- amorphous InGaZnO4 of low density (5.24 g/cm³), Ga atom (bonded to 4 O; 2.99 Å from the defect) at interstitial H (charge -1; as H on metal; nearest metals Zn at 1.6 Å, Zn at 1.7 Å, Ga at 3.0 Å, In at 3.1 Å and Zn at 3.1 Å): LAK on r2SCAN geometries (remark: such values missed their lab check; a learned potential made the glass; usually not the lowest form at this charge; includes a lasting rearrangement of the glass) nuclear quadrupole coupling constant C_Q of ⁷¹Ga 19.3 MHz